Computed values

BEEF-vdW on rescaled rev-vdW-DF2 geometries gives the (111) face of rhodium with one tantalum atom incorporated substitutionally in its first atomic layer (remark: the same calculation in rev-vdW-DF2 missed its lab check on pure metals) a substitution energy E_sub (Ta on the Rh site, elemental solid reference states) of -1.65 eV and a segregation energy ΔE_seg referenced to a like site 4.3 Å beneath the surface (negative values favour this site) of 0.43 eV.